Simulation summary

formula & case & theory & remark & energy of mixing from GeSb2SeTe3 and GeSb2STe3 as such sheets [meV/atom] \\
\hline
Ge3Sb6SeS2Te9 & nanosheet & PET-OMat-S (machine-learned potential) & doubtful: the cell and its end members may not have kept one structure & 1.847 \\